hybrid DFT (HSE06) predicts that silver on the zinc site (AgZn) in zinc-blende ZnS (ground-state configuration in each charge state) (remark: not checked against measurements) has a relaxation volume ΔV_rel of the +1 charge state, Fermi energy at the valence band edge of 8.0 Å³, a relaxation volume in charge state +1 with the Fermi level at the conduction band minimum of 18.2 Å³, a lowest (most negative or least positive) strain derivative of the formation energy among defect orientations, (001) biaxial tension, charge state +1, Fermi level at the valence band maximum of -58 meV/%, a biaxial strain coefficient of the defect formation energy ((001) plane, tensile positive), highest value over all orientations, charge state +1, Fermi energy at the valence-band edge of -17 meV/%, a lowest slope of formation energy vs. tensile strain among defect orientations, uniaxial stress along [110], charge +1, Fermi level at the valence band maximum of -56 meV/% and a formation energy change per unit tensile strain under [110] uniaxial stress, highest value over orientations, q = +1, EF at the valence band maximum of -4 meV/%.

DFT (r2SCAN) gives the complex formed by nitrogen on the arsenic site and silicon on the gallium site (NAs–SiGa) in ZB gallium arsenide (ground-state configuration in each charge state) (remark: the pair may not be bound) a relaxation volume ΔV_rel of the +1 charge state, Fermi energy at the valence band edge of -31.0 Å³, a relaxation volume in charge state +1 with the Fermi level at the conduction band minimum of -13.2 Å³, a slope of defect formation energy vs. (001) biaxial tensile strain, charge state +1, Fermi level at VBM of 160 meV/%, a lowest slope of formation energy vs. tensile strain among defect orientations, uniaxial stress along [110], charge +1, Fermi level at the valence band maximum of 73 meV/% and a formation energy change per unit tensile strain under [110] uniaxial stress, highest value over orientations, q = +1, EF at the valence band maximum of 85 meV/%.

DD-r²SCAN gives the complex formed by magnesium on the boron site and a hydrogen interstitial (Mg_B–H_i) in c-boron nitride (ground-state configuration in each charge state) (remark: not checked against measurements) a relaxation volume ΔV_rel of the -2 charge state, Fermi energy at the valence band edge of 14.9 Å³, a relaxation volume in charge state -2 with the Fermi level at the conduction band minimum of 13.7 Å³, a lowest (most negative or least positive) strain derivative of the formation energy among defect orientations, (001) biaxial tension, charge state -2, Fermi level at the valence band maximum of -609 meV/%, a biaxial strain coefficient of the defect formation energy ((001) plane, tensile positive), highest value over all orientations, charge state -2, Fermi energy at the valence-band edge of -574 meV/%, a lowest slope of formation energy vs. tensile strain among defect orientations, uniaxial stress along [110], charge -2, Fermi level at the valence band maximum of -327 meV/% and a formation energy change per unit tensile strain under [110] uniaxial stress, highest value over orientations, q = -2, EF at the valence band maximum of -285 meV/%.

DFT (r2SCAN) gives the complex formed by a substitutional magnesium atom and a substitutional sulfur atom (MgC–SC) in cubic diamond (carbon) (ground-state configuration in each charge state) a relaxation volume ΔV_rel of the 0 charge state of 16.4 Å³, a slope of the defect formation energy versus biaxial strain in the (001) plane (tensile positive) for charge state 0 of -826 meV/%, a lowest slope of formation energy vs. tensile strain among defect orientations, uniaxial stress along [110], charge 0 of -526 meV/% and a highest slope of formation energy vs. tensile strain among defect orientations, uniaxial stress along [110], charge 0 of -289 meV/%.